Crystal & Case & Functional & ²⁷Al C_Q [MHz] & Site spin magnetisation (Voronoi-cell integration) [electrons] \\
\hline
2H-AlN & aluminum-site vacancy paired with an yttrium-on-aluminum substitution, charge 0, spin 3/2, about Cs symmetry, nucleus: Al with 4 N at 1.87 to 1.89 Å, 1.89 Å from the atom with the most spin, mean of 2 alike & r2SCAN on HSE06 geometries & 3.74 & 0.001 \\